Simulation summary

With SG4, we obtain for Ti₂Rh₈Zn₃InGa₂ in I4/mmm, tetragonal (remark: doubtful: it includes the strain energy of another functional's geometry) a ΔE_mix vs. P4/mmm TiRh₄Zn₂Ga and P4/mmm TiRh₄In₂Ga of 5.206 meV atom⁻¹.